{"compound": "tetragonal CaY₂InS", "space_group": "P4/mmm, No. 123", "system": "lattice parameters set to CaLa₂InS values", "method": "DFT-r2SCAN", "remark": "without LO-TO splitting", "highest zone-center phonon [cm-1]": 400}
{"compound": "tetragonal LaAl₂Sb", "space_group": "P4/mmm, No. 123", "method": "HSE12s", "remark": "without LO-TO splitting", "highest zone-center phonon [cm-1]": 233}
{"compound": "trigonal PbSiCSn", "space_group": "P3m1, No. 156", "method": "DFT-HSE06", "lowest optical phonon at the zone centre (negative if imaginary) [cm⁻¹]": 26.15}
{"compound": "Ba2Ca2SiGeSe8", "space_group": "Pm", "method": "GW (G0W0@r2SCAN)", "calculated band gap [eV]": 3.24}